r2SCAN run on HfIr2Si (space group Cmcm) finished: ratio of the second-greatest to the greatest of the three principal plasma energies = 0.58, share of sunlight that a flat surface absorbs = 48 %, transmittance of daylight through a film 200 nm thick = 0.00 %, plasmonic quality −ε1/ε2 at 555 nm = 0.00, reflectance at 555 nm = 49 %, contrast of the reflectance between polarisations at 555 nm = 3 points
r2SCAN run on Sc3C (space group C2/m) finished: root-mean-square Fermi velocity = 1.90 10⁵ m/s
Boltzmann equation in r²SCAN+rVV10 run on InSiS3 (space group R-3), temperature: 300 finished: mean lattice thermal conductivity in r2SCAN with dispersion forces at 300 K = 5.18 W/(m K), lattice thermal conductivity in its worst direction at 300 K by the Boltzmann equation in r2SCAN = 2.22 W/(m K), ratio of the best direction's lattice thermal conductivity to the worst's at 300 K by the Boltzmann equation in r2SCAN = 2.99, mean width of the phonons, as a share of their frequency, at 300 K by the Boltzmann equation in r2SCAN = 1.76 %, share of the lattice thermal conductivity that is tunnelling between modes at 300 K by the Boltzmann equation in r2SCAN = 2.82 %
r2SCAN run on HgMg2O3 (space group P-3m1) finished: density = 7.55 g/cm³, energy above competing phases = 138 meV/atom, cohesive energy = 4.05 eV/atom